Simulation summary

PBEsol on r²SCAN+rVV10 geometries gives a t-Hf0.5Zr0.5O2 (101) slab in vacuum (P42/nmc, 5 cation layers) (cations ordered in alternating Hf and Zr planes, 4 HF added to each face of the 45 Å² surface cell, Miller indices for a 3.6 × 3.6 × 5.2 Å cell) (remark: not checked against measurements; it may have no barrier to the lower form; sensitive to the arrangement of H; only metastable) a size of the vacuum-level shift from one face to the other of 0.03 eV. r²SCAN+rVV10 predicts that an M-phase (P21/c) ZrO2 (-111) film with 5 layers of metal ions and vacuum on both sides (H2O adsorbed on both faces, 6 per 44 Å² on each) (remark: not checked against measurements; some molecules are loosely bound and turn easily; sensitive to the arrangement of H) has a size of the vacuum-level shift from one face to the other of 0.01 eV and a shift in bulk-based ionization potential from the bare-slab value (averaged over both surfaces) of -0.86 eV. r²SCAN on r²SCAN+rVV10 geometries gives an unsupported (010) nanosheet comprising 4 cationic layers of orthorhombic Pca21-HfO2 (polar axis: c, adsorbed H2O: 2 per face, cell area: 26 Å²) (remark: not checked against measurements; sensitive to the arrangement of H) a size of the vacuum-level shift from one face to the other of 0.00 eV.